With r2SCAN+rVV10, we obtain for cubic Cd4SeS3 [P-43m] a computed bandgap energy of 1.34 eV.
Calculations on monoclinic SnSi5Ge6 [C2] with SevenNet-l3i5 (machine-learned potential) (remark: without LO-TO splitting) yield a highest Γ-point phonon frequency of 348 cm⁻¹.
Calculations on A15 Zr3Sn with PBE yield a density of electronic states g(E) within roughly 0.2 eV on either side of the Fermi level of 1.382 states/eV per atom.
With optB88-vdW, we obtain for rhombohedral MgCd3SSe3 [R3m] (+1.8% [1-100]/[11-20] shear strain) an electron band mass of 0.10 m0.
Calculations on Cd3Se2Te [P3m1] (+3% biaxial strain in the (0001) plane, other dimensions held) with LDA yield a lowest zone-centre optic mode frequency (negative when imaginary) of 30.53 cm⁻¹.
With MACE-MPA-0 (machine-learned potential), we obtain for BaCaHf2O6 [Imm2] (remark: without LO-TO splitting) a highest Γ-point phonon frequency of 764 cm⁻¹.
Calculations on tetragonal ScTiTaO6 [P42nm] with MACE-MPA-0+D3(BJ) (machine-learned potential) yield an E_form of -3.32 eV atom⁻¹.
Calculations on cubic PbBrI [F-43m] (under 4 GPa pressure) with PBE yield an average volume per atom of 34.2 A^3/atom.
With PBE, we obtain for orthorhombic LiLaPbP2 [Pmmm] (uniaxial strain ε = +1.5% along [100]) an average volume per atom of 22.4 A^3/atom.
With rigid-ion Morse (force field), we obtain for cubic Ba2ZrTiO6 [Fm-3m] ((001)-plane biaxial strain: +0.5%) a strain-induced change in total energy of 0.569 meV per atom and an average in-plane stress (tensile positive) of 1.318 GPa.
Calculations on wurtzite SiGe (uniaxial strain ε = -1.5% along [11-20]) with vdW-DF-C09 yield a strain-induced change in total energy of 2.301 meV per atom and an axial stress under uniaxial loading (tensile positive) of -2.231 GPa.
Calculations on Ga2PAs [P3m1] (P3m1 order with 17% unlike pairs) with r²SCAN yield an average volume per atom of 21.5 A^3/atom.
Calculations on tetragonal BaTiO3 [P4mm] ((001)-plane biaxial strain: -2.4%) with RPBE yield a strain-induced change in total energy of 8.825 meV per atom and an average in-plane stress (tensile positive) of -3.501 GPa.
With SevenNet-0 (machine-learned potential), we obtain for monoclinic Cd2Zn2Se3Te [Cm] an average volume per atom of 28.1 A^3/atom.
With PET-MAD-S 1.6 (machine-learned potential), we obtain for wurtzite InN a bulk modulus K of 139 GPa. Experimentally, InN (P63mc) has a bulk modulus of 140 GPa (wurtzite, 300 K, adiabatic, derived from measured elastic constants).
Calculations on HfWSiGe [Pmmm] with PBE yield a density of electronic states g(E) within roughly 0.2 eV on either side of the Fermi level of 0.553 states/eV per atom and a mean Fermi velocity ⟨vF⟩ of 5.409 10⁵ m/s.
With HSE06@PBE, we obtain for trigonal W4S3Se5 [P3m1] a computed bandgap energy of 1.20 eV.
With HSE06@PBE, we obtain for rhombohedral Al8C4S3O [R3m] ((0001)-plane biaxial strain: +1.5%) a computed lowest direct bandgap of 1.274 eV.
With PBE, we obtain for monoclinic In2GaAlN4 [Cm] (+2% (001) biaxial strain, out-of-plane dimension fixed) an average nearest-neighbor distance ⟨dNN⟩ of 2.018 Å, a distance from aluminum to the closest atom in its first coordination shell of 1.901 Å and a maximum first-shell Al–neighbour separation r_max of 2.021 Å.
Calculations on monoclinic HfTi5C3N3 [Cm] with PET-MAD-S 1.6 (machine-learned potential) yield a lowest zone-centre optic mode frequency (negative when imaginary) of 144.7 cm⁻¹.
Calculations on InAlAsBi [Pmm2] with PBE (remark: without LO-TO splitting) yield a highest Γ-point phonon frequency of 302 cm⁻¹.
With GFN1-xTB (tight binding), we obtain for cubic AlGa3P4 [P-43m] ((001)-plane biaxial strain: +2.4%) a strain-induced change in total energy of 7.920 meV per atom and an average in-plane stress (tensile positive) of 2.325 GPa.
Calculations on trigonal CuCdZnO3 [P3m1] with SevenNet-l3i5 (machine-learned potential) yield a lowest zone-centre optic mode frequency (negative when imaginary) of 26.53 cm⁻¹.
With PET-OMat-S+D3(BJ) (machine-learned potential), we obtain for trigonal SnGeSSe3 [P3m1] ((0001)-plane biaxial strain: -1.6%) a strain-induced change in total energy of 5.117 meV per atom and an average in-plane stress (tensile positive) of -2.155 GPa.